1. low-density non-crystalline InGaZnO4 (mass density 5.24 g/cm³), O atom (bonded to 1 In and 3 Zn at 1.93 to 2.21 Å), pristine, quenched model 1: LAK on r²SCAN geometries (remark: such values missed their lab check; a learned potential made the glass) ¹⁷O quadrupole coupling constant (C_Q) 1.96 MHz